Calculated properties

| Formula | Symmetry | Case | Theory | Remark | Result |
|---|---|---|---|---|---|
| beta-SiC | - | Co substitutional on C, defect charge +2, 1 unpaired spin, Co shifted off its lattice site, akin to an interstitial-vacancy complex, no phonon scattering by electrons or holes, 1E20 defects/cc | PBEsol (partly with r2SCAN force constants) + T-matrix and Boltzmann transport | the same calculation in r2SCAN missed its lab check on dopants that give free carriers; the defect's scattering is probably a little low; leaves out scattering by the defect's spin or reorientation; may not be converged in the phonon mesh; from a small supercell, whose images affect the defect strongly; the force constants are rough; sensitive to a small gap between the defect's levels | reduction in lattice thermal conductivity at 300 K 69 %; defect contribution to the thermal resistivity at 300 K 4.6 m K/kW |
| diamond cubic Si | Fd-3m | Zn on Si's site next to interstitial Cu, net spin 1 μB at charge 0 and 0 μB at charge -1 | hybrid DFT (HSE06) | such energies were too low in their lab check | vertical emission energy for radiative electron capture at charge state 0 0.65 eV; optical ionization energy (vertical) for electron detrapping from charge -1 0.88 eV; classical (Franck-Condon) emission energy for radiative hole capture at charge -1 0.26 eV; vertical absorption energy for exciting a valence band electron to the defect at charge 0 0.49 eV |
| C | No. 227 | substitutional N impurity adjacent to a substitutional Be impurity, most favourable atomic arrangement for each defect charge | DFT (r2SCAN) | - | relaxation volume in charge state +1 with the Fermi level at the valence band maximum 3.6 Å^3; relaxation volume in charge state +1 with the Fermi level at the conduction band minimum 4.4 Å^3; change in formation energy per unit tensile biaxial strain in the (001) plane for charge state +1 with the Fermi level at the valence band maximum -181 meV/%; strain sensitivity of the defect formation energy under [110] uniaxial tensile stress, signed minimum over orientations (q = +1, Fermi level at VBM) -113 meV/%; maximum strain derivative of the defect formation energy over orientations, uniaxial tension along [110], charge state +1, Fermi level at the VBM -66 meV/% |
| zinc-blende InP | No. 216 | Ge substitutional on P, charge 0, spin 1/2, about C1 symmetry, nucleus: In with 3 P at 2.54 to 2.57 Å and 1 Ge at 2.70 Å, 2.7 Å from the atom with the most spin | PBEsol on HSE06 geometries | sensitive to the k-mesh | net unpaired spin inside the atomic Voronoi polyhedron 0.069 electrons |